formula & system & method & remark & maximum total electron-impact ionization cross section [Å²] \\
\hline
gaseous SiCl3(OSiH3) & name: trichloro(siloxy)silane & binary-encounter-Bethe (BEB) theory on G0W0 levels//ωB97X-D3(BJ) & this method missed its lab check & 17.8 \\